Calculated properties

compound; symmetry; system; functional; remark; result
a-SiO₂ (4.1 OH/nm²); -; "O atom (in C3H7O2V; bonded to C and V; accepting an H bond from O) of the adsorbed product of the step O-H* + O-VO(OiPr)2* → (O)2VO(OiPr)* + iPrOH (earlier: VO(OiPr)3 binds at O-H and loses OiPr as iPrOH), at a coverage of 0.69/nm²"; r²SCAN ΔSCF on r²SCAN+rVV10 geometries; "its lab check passed, but had no case like this; one small patch, and a learned potential made the glass; the surface is metastable, as it has a lower form; the product may have lower forms"; "binding energy Eb of the oxygen 1s level with respect to the vacuum level of the surface without adsorbates (calibrated to one measured line) 537.99 eV; O 1s chemical shift referenced to the substrate's own O 1s line -0.21 eV; O 1s initial-state shift vs. the substrate line 0.88 eV; O 1s final-state shift vs. the substrate line -1.09 eV"
In-Ga-Zn oxide (amorphous, 1:1:2 metal atomic ratio); -; "Zn atom (bonded to 4 O; 3.64 Å from the defect) at an O vacancy (charge 0; the missing O was bonded to 1 Ga and 2 Zn; nearest metals Zn at 1.6 Å, Ga at 1.6 Å, Zn at 2.1 Å, Zn at 3.3 Å and Ga at 3.3 Å)"; HSE06 on r²SCAN geometries; "such values missed their lab check; a learned potential made the glass; includes a lasting rearrangement of the glass"; ⁶⁷Zn quadrupolar coupling constant C_Q 47.0 MHz
AlFI_ads → AlF_ads + I_ads on aluminum-terminated NiAl(100); -; -; harmonic transition-state theory on r²SCAN+rVV10//rev-vdW-DF2; "the same calculation in rev-vdW-DF2 missed its lab check on barriers; the saddle is mainly another motion than the bond's breaking"; "log10 k_fwd (s⁻¹) at 200 °C 12.0; log10 k_fwd (s⁻¹) at 300 °C 12.0; log10 k_fwd (s⁻¹) at 400 °C 12.0; log₁₀(k_−1/s⁻¹), reverse step, per site with θ = 1 for each reacting adsorbate, T = 300 °C 5.8"
Ru₂Al₃; I4/mmm, No. 139; chemical (antisite) disorder, chemical long-range order 0.75 (1 ordered, 0 random), started with aligned moments, static atoms, averaged over all directions; LDA + Kubo-Greenwood on PBEsol geometries; "not checked against measurements; the true value may be far higher, owing to localization; relaxed without spin"; "ρ0↑ (↑ = spin parallel to the starting moments) 580 μΩ cm; single-spin-channel residual resistivity ρ0 (spin antiparallel to the initial magnetisation) 570 μΩ cm"
a shorted capacitor of wurtzite Al0.67Sc0.33N (0001) between Mo(110) electrodes; -; 8 cation planes thick, ordered alloy with zigzag chains of the rarer cation, bcc Mo strained to fit the film, abrupt single-domain model, with Hf in place of all the outermost cations at its top interface, polarized away from the top interface, planes counted from the interface that the polarization points away from; r²SCAN+rVV10; not checked against measurements; "layer-resolved density of states at EF for cation layer 1 0.27 per eV per cation; layer-resolved density of states at EF for cation layer 2 0.019 per eV per cation; layer-resolved density of states at EF for cation layer 3 0.0014 per eV per cation; layer-resolved density of states at EF for cation layer 4 0.00019 per eV per cation; layer-resolved density of states at EF for cation layer 5 0.00026 per eV per cation; layer-resolved density of states at EF for cation layer 6 0.0013 per eV per cation"
MgO; Fm-3m; N on O's site next to Ti on Mg's site, charge -1, spin 1, about C2 symmetry, nucleus: O with 5 Mg at 2.02 to 2.14 Å and 1 Ti at 2.20 Å, 2.2 Å from the atom with the most spin, mean of 2 alike; DD-PBE0 on HSE06 geometries; -; "isotropic part of the ¹⁷O hyperfine tensor 0.63 MHz; anisotropic part b of the ¹⁷O hyperfine interaction (A∥ = a_iso + 2b) 1.27 MHz; ¹⁷O NQCC 0.19 MHz; net spin within the atom's Voronoi cell 0.046 electrons"
zinc-blende InP; -; complex of a substitutional Be impurity at the In site and the H interstitial, charge 0, atom: P with 1 H at 1.42 Å and 3 In at 2.57 Å, 1.4 Å from the defect; r2SCAN; -; "ground-state Bader charge of P -0.09 e; Δq_Bader(P) relative to the pristine bulk 0.73 e"
(Zn, H) co-doped anatase TiO₂ (1 Zn_Ti + 2 H_i in 16 f.u.); -; relaxed to zero stress, lowest-energy configuration sampled, SG P1, axes as in ideal anatase, a ≤ b; PBEsol; "not checked against measurements; includes local shifts around the defects"; "site-averaged Ti polar displacement δa 0.014 Å; site-averaged Ti polar displacement δb 0.005 Å; average polar shift of Ti in the c direction 0.002 Å; ionic polarization calculated from formal charges 1.5 μC cm⁻²"
ferroelectric orthorhombic HfO₂; -; complex of a substitutional Zr impurity at the Hf site and the O vacancy, charge +1, spin 1/2, on the O site with 3 Hf at a mean 2.10 Å, about C1 symmetry, nucleus: O with 4 Hf at 2.09 to 2.34 Å, 4.46 Å from the atom with the most spin; r²SCAN on HSE06 geometries; "the electron may be partly the host's own; the sign means little, as η is near 1"; ¹⁷O NQCC 1.00 MHz
amorphous In-Ga mixed oxide with a molar In-to-Ga ratio of 1:5; -; O atom (neighbours Ga at 1.86 Å (which has 5 O), Ga at 1.89 Å (5 O), Ga at 1.91 Å (4 O)), sample 6, generated by quenching, no defect introduced, smeared by 1 eV, energy axis anchored to the peak position measured for ZnO; r²SCAN with half a core hole; "not checked against measurements; a learned potential made the glass"; "O K-edge absorption intensity at the top of peak 1 of 3 (as a cross section) 1.50 Mb; peak absorption cross section at the oxygen K edge (2nd peak out of 3) 0.80 Mb; O K-edge absorption cross section at the 3rd of 3 peaks 0.51 Mb"
amorphous In-Zn mixed oxide with a molar In-to-Zn ratio of 1:1; -; "O atom (neighbours Zn at 2.04 Å (which has 5 O), In at 2.11 Å (6 O), In at 2.18 Å (3 O), In at 2.23 Å (6 O); 3.4 Å from the defect) at an O vacancy (charge 0; the missing O was bonded to 2 In and 2 Zn; nearest metals In at 1.4 Å, Zn at 1.7 Å, In at 2.6 Å, Zn at 2.7 Å and Zn at 3.0 Å)"; r²SCAN with half a core hole; "such values missed their lab check; a learned potential made the glass; it may ionize in a larger cell"; "O K-edge XAS onset shift vs. the same atom in the defect-free structure -0.32 eV; O K-edge NEXAFS centroid shift referenced to the same atom without the defect 0.08 eV"
amorphous In-Zn mixed oxide with a molar In-to-Zn ratio of 1:5; -; "O atom (bonded to 2 In and 2 Zn; 3.45 Å from the defect) at an O vacancy with one H 2.2 Å away (charge -1; as H on metal; the missing O was bonded to 4 Zn; the metals nearest to the vacant site are Zn at 1.6 Å, Zn at 1.6 Å, Zn at 1.9 Å, Zn at 2.3 Å and Zn at 3.4 Å)"; r2SCAN; "not checked against measurements; a learned potential made the glass; it may ionize in a larger cell; metals trap two of the electrons, and in HSE06 such forms are almost never as stable as charge +1; without the cell's charged background, about 0.2 eV higher per unit of positive charge; with the core hole its sign may differ"; "O 1s XPS binding energy shift (initial-state approximation) referenced to the mean of all O sites in the defect-free film 0.02 eV; O 1s BE shift (initial state only, same atom, defective minus pristine) -0.15 eV"
elementary step SiH₂I₂* → SiH₂I* + I* on RuSi(110) (CsCl structure, Ru/Si termination) precovered with 12.3 F nm⁻²; -; A = 0.97 nm²; r²SCAN+rVV10//rev-vdW-DF2; "the same calculation in rev-vdW-DF2 missed its lab check on clean surfaces' barriers; the layer has a lower arrangement that the search missed; the surface itself rearranges; counts from the reactant's rearranged layer; the top may be too high, as its layer is in a higher form than the reactant's; may include a further rebuilding of the surface; only an estimate, as no saddle converged; further bonds break past the saddle"; ETS − E(gas-phase reactant) 0.72 eV
alpha-Al₂O₃; R3̄c, No. 167; complex of a substitutional Y impurity at the Al site and a substitutional Y impurity at the Al site, charge +1, spin 1/2, about C1 symmetry, nucleus: Al with 6 O at 1.82 to 2.01 Å, 2.01 Å from the atom with the most spin; DD-PBE0 on HSE06 geometries; the isotropic part lacks core polarization; "isotropic component of the aluminum-27 hyperfine interaction -12.9 MHz; ²⁷Al anisotropic hyperfine constant b (A∥ = a + 2b) 2.12 MHz"
aqueous cleavage of the Si-N bond of the silicon oxynitride cluster model Si(OSiH₃)₂(NH₂)-NHSiH₃ by F⁻ with NH₄⁺; -; associative route in 1 M pre-associated etchant with 3 extra explicit solvent waters; r²SCAN-D4/SMD//B3LYP-D4; "this method missed its lab check; the change with temperature is unreliable; ωB97M-V's Si-N barriers are far below those from measured etch rates"; per-bond log10 TST rate (rate in s⁻¹) for 1 M preassociated etchant at T = 80 °C 5.5
In-Ga-Zn oxide (amorphous, 3:1:1 metal atomic ratio); -; "O atom (bonded to 3 In; 2.90 Å from the defect) (the higher in coupling of 2 such) at interstitial H (charge -1; as H on metal; nearest metals In at 1.8 Å, In at 2.2 Å, In at 2.8 Å, Ga at 3.6 Å and In at 3.6 Å)"; HSE06 on r²SCAN geometries; "such values missed their lab check; a learned potential made the glass; the structure isn't a minimum in HSE06; usually not the lowest form at this charge; includes a lasting rearrangement of the glass"; ¹⁷O quadrupolar coupling constant C_Q 4.96 MHz